Calculated properties

Formula & System & Functional & Remark & ω_soft (E ∥ a) [cm-1] & Soft-mode frequency ω_s in the b direction [cm-1] & Frequency of the soft mode polarized along c [cm-1] & Soft-mode fraction of the ionic dielectric constant along a & Relative contribution of the soft mode to the lattice dielectric constant along b & Ratio of the soft-mode dielectric strength to the ionic permittivity along c \\
\hline
perovskite-structured CaZrO3 & (111) film at 0% biaxial strain, space group P21/c, pseudocubic axes a ≤ b ≤ c & GGA-PBEsol & the same calculation in r2SCAN+rVV10 missed its lab check; r2SCAN+rVV10 missed a lab check of how strain shifts anatase's soft mode & 77 & 168 & 168 & 0.68 & 0.16 & 0.16 \\
CaTiO3 (perovskite, 8 f.u. cell, 1 Sc in place of Ti, 1 F in place of O) & lowest arrangement found, stress-free, space group P1, pseudocubic axes a ≤ b ≤ c & GGA-PBEsol & the same calculation in r2SCAN+rVV10 missed its lab check; functionals disagree on how polar it is; the cell is polar, so this may be a frozen ferroelectric's response & 85 & 73 & 85 & 0.36 & 0.52 & 0.21 \\
rutile TiO2 with 1 Ca for Ti and 2 interstitial H in 8 formula units & lowest arrangement found, stress-free, space group Cm, the ideal rutile cell's axes a ≤ b & DFT-LDA & the same calculation in r2SCAN+rVV10 missed its lab check; undoped rutile TiO2 comes out much too soft & 196 & 170 & 242 & 0.50 & 0.21 & 0.30 \\
anatase TiO2 & (001) film at -0.5% biaxial strain, space group I41/amd, the ideal anatase cell's axes a ≤ b & DFT-LDA & the same calculation in r2SCAN+rVV10 missed its lab check; r2SCAN+rVV10 missed a lab check of how strain shifts anatase's soft mode & 247 & 247 & 344 & 0.71 & 0.71 & 1 \\
8-formula-unit BaTiO3 perovskite supercell with 1 Zr substituted for Ti & stress-free, space group R3m, pseudocubic axes a ≤ b ≤ c & DFT-LDA & the same calculation in r2SCAN+rVV10 missed its lab check; the cell is polar, so this may be a frozen ferroelectric's response & 154 & 154 & 154 & 0.14 & 0.14 & 0.14 \\
anatase-phase TiO2 with 2 Ca substituted for Ti and 2 O atoms removed in a cell of 8 formula units & lowest arrangement found, stress-free, space group P-1, the ideal anatase cell's axes a ≤ b & r2SCAN+rVV10 & this method missed its lab check; the anatase cell is probably only metastable; the anatase cell is partly reconstructed & 430 & 206 & 280 & 0.22 & 0.14 & 0.10 \\
rutile-phase TiO2 containing 2 La and 1 Mo in place of Ti atoms per 8 formula units & lowest arrangement found, stress-free, space group P1, the ideal rutile cell's axes a ≤ b & GGA-PBEsol & the same calculation in r2SCAN+rVV10 missed its lab check; the rutile cell is partly reconstructed; the cell is polar, so this may be a frozen ferroelectric's response; undoped rutile TiO2 comes out much too soft & 73 & 74 & 267 & 0.18 & 0.25 & 0.09 \\
rutile TiO2 with 1 Mg for Ti and 1 O vacancy in 8 formula units & lowest arrangement found, (110) film clamped to the lattice of SnO2, space group P1, the ideal rutile cell's axes a ≤ b & DFT-LDA & the same calculation in r2SCAN+rVV10 missed its lab check; for one orientation of the dopants; the cell is polar, so this may be a frozen ferroelectric's response; r2SCAN+rVV10 missed a lab check of how strain shifts anatase's soft mode; undoped rutile TiO2 comes out much too soft & 149 & 271 & 65 & 0.11 & 0.11 & 0.31 \\
8-formula-unit SrTiO3 perovskite supercell with 1 C substituted for Ti & stress-free, space group P1, pseudocubic axes a ≤ b ≤ c & GGA-PBEsol & the same calculation in r2SCAN+rVV10 missed its lab check; the cell is polar, so this may be a frozen ferroelectric's response; omits the quantum motion that keeps real SrTiO3 non-polar & 89 & 94 & 44 & 0.24 & 0.12 & 0.11 \\
TiO2:B (rutile, 2 B_Ti + 1 V_O in 12 f.u.) & lowest arrangement found, stress-free, space group P1, the ideal rutile cell's axes a ≤ b & r2SCAN+rVV10 & this method missed its lab check; the rutile cell is partly reconstructed; the rutile cell can't hold a distortion that may lower it; the cell is polar, so this may be a frozen ferroelectric's response; undoped rutile TiO2 comes out much too soft & 131 & 90 & 120 & 0.12 & 0.08 & 0.11 \\
8-formula-unit BaTiO3 perovskite supercell with 4 Ca substituted for Ba & one quasi-random cell, stress-free, space group Pmm2, pseudocubic axes a ≤ b ≤ c & GGA-PBEsol & the same calculation in r2SCAN+rVV10 missed its lab check; the perovskite cell's tilts and polarity may come from its cation order; the cell is polar, so this may be a frozen ferroelectric's response & 91 & 62 & 92 & 0.25 & 0.52 & 0.12 \\
anatase-phase TiO2 with 4 Al substituted for Ti and 2 O atoms removed in a cell of 16 formula units & lowest arrangement found, stress-free, space group P-1, the ideal anatase cell's axes a ≤ b & GGA-PBEsol & the same calculation in r2SCAN+rVV10 missed its lab check; a lower form of the anatase cell exists & 306 & 313 & 313 & 0.16 & 0.28 & 0.13 \\
perovskite-structured CaTiO3 & (001) film at -1% biaxial strain, space group Pm, pseudocubic axes a ≤ b & r2SCAN+rVV10 & this method missed its lab check; functionals disagree on whether it's polar; the cell is polar, so this may be a frozen ferroelectric's response; r2SCAN+rVV10 missed a lab check of how strain shifts anatase's soft mode & 136 & 136 & 88 & 0.40 & 0.73 & 0.94 \\
Ta-doped rutile TiO2 (4 Ta on Ti sites and 1 Ti vacancy per 12 formula units) & lowest arrangement found, stress-free, space group Pmmm, the ideal rutile cell's axes a ≤ b & DFT-LDA & the same calculation in r2SCAN+rVV10 missed its lab check; the rutile cell can't hold a distortion that may lower it; functionals disagree on whether it's polar; undoped rutile TiO2 comes out much too soft & 30 & 30 & 57 & 0.57 & 0.57 & 0.80 \\
rutile TiO2 with 2 Al for Ti and 1 O vacancy in 16 formula units & lowest arrangement found, (101) film at -2% biaxial strain, space group P1, the ideal rutile cell's axes & DFT-LDA & the same calculation in r2SCAN+rVV10 missed its lab check; the rutile cell can't hold a distortion that may lower it; for one orientation of the dopants; the cell is polar, so this may be a frozen ferroelectric's response; r2SCAN+rVV10 missed a lab check of how strain shifts anatase's soft mode; undoped rutile TiO2 comes out much too soft & 77 & 97 & 72 & 0.17 & 0.12 & 0.32 \\
MgO:Be (rock salt, 4 Be_Mg in 16 f.u.) & lowest arrangement found, stress-free, space group Pmn21, pseudocubic axes a ≤ b ≤ c & DFT-LDA & the same calculation in r2SCAN+rVV10 missed its lab check & 418 & 418 & 330 & 0.35 & 0.35 & 0.14 \\
rutile-based superlattice of TiO2 and SiO2 layered parallel to the (110) plane & 2 and 1 cation planes in turn, stress-free, space group Cmcm, the ideal rutile cell's axes a ≤ b & r2SCAN+rVV10 & this method missed its lab check; functionals give different space groups; one mode may be slightly unstable; undoped rutile TiO2 comes out much too soft & 216 & 216 & 90 & 0.32 & 0.32 & 0.65 \\
rutile TiO2 supercell (8 formula units) containing 2 interstitial Li plus 2 Sc substituting for Ti & lowest arrangement found, stress-free, space group C2, the ideal rutile cell's axes a ≤ b & GGA-PBEsol & the same calculation in r2SCAN+rVV10 missed its lab check; the cell is polar, so this may be a frozen ferroelectric's response; undoped rutile TiO2 comes out much too soft & 172 & 197 & 78 & 0.24 & 0.66 & 0.23 \\
TiO2 in the anatase structure with Ti-site substitution of 3 Hf per 8 f.u. & one quasi-random cell, stress-free, space group P2, the ideal anatase cell's axes a ≤ b & GGA-PBEsol & the same calculation in r2SCAN+rVV10 missed its lab check; the cell is polar, so this may be a frozen ferroelectric's response & 30 & 30 & 30 & 0.51 & 0.51 & 0.17 \\
8-formula-unit SrTiO3 perovskite supercell with 1 Sn substituted for Ti & stress-free, space group R3, pseudocubic axes a ≤ b ≤ c & DFT-LDA & the same calculation in r2SCAN+rVV10 missed its lab check; the cell is polar, so this may be a frozen ferroelectric's response; omits the quantum motion that keeps real SrTiO3 non-polar & 70 & 70 & 70 & 0.33 & 0.33 & 0.33 \\
rutile phase of TiO2 & (101) film strained 25% of the way to the lattice of WO2, space group P1, the ideal rutile cell's axes & r2SCAN+rVV10 & this method missed its lab check; its symmetry isn't settled; r2SCAN+rVV10 missed a lab check of how strain shifts anatase's soft mode; undoped rutile TiO2 comes out much too soft & 91 & 80 & 91 & 0.37 & 0.11 & 0.52 \\
anatase-type TiO2 with Ti-site co-doping by 1 Zn and 1 W per 8 formula units & lowest arrangement found, stress-free, space group P-42m, the ideal anatase cell's axes a ≤ b & GGA-PBEsol & the same calculation in r2SCAN+rVV10 missed its lab check & 107 & 107 & 314 & 0.13 & 0.13 & 0.49 \\
rutile TiO2 with 1 Mg for Ti and 1 O vacancy in 8 formula units & lowest arrangement found, (110) film at +2% biaxial strain, space group P1, the ideal rutile cell's axes a ≤ b & DFT-LDA & the same calculation in r2SCAN+rVV10 missed its lab check; for one orientation of the dopants; the cell is polar, so this may be a frozen ferroelectric's response; r2SCAN+rVV10 missed a lab check of how strain shifts anatase's soft mode; undoped rutile TiO2 comes out much too soft & 37 & 37 & 37 & 0.33 & 0.27 & 0.93 \\
anatase TiO2 co-doped with 1 Ga on Ti and 1 Cl on O sites per 8 formula units & lowest arrangement found, stress-free, space group P1, the ideal anatase cell's axes a ≤ b & r2SCAN+rVV10 & this method missed its lab check & 267 & 546 & 380 & 0.16 & 0.11 & 0.19 \\